Computed values

Within r2SCAN with semicore states, a Zn atom (bonded to 4 O at 1.88 to 2.16 Å) in amorphous InGaZnO4 generated with a cooling rate of 3 K/ps (defect-free, quenched sample 7) (remark: such values missed their lab check; a learned potential made the glass; the sign means little, as η is near 1) is found to have a quadrupole coupling C_Q of ⁶⁷Zn of -30.1 MHz.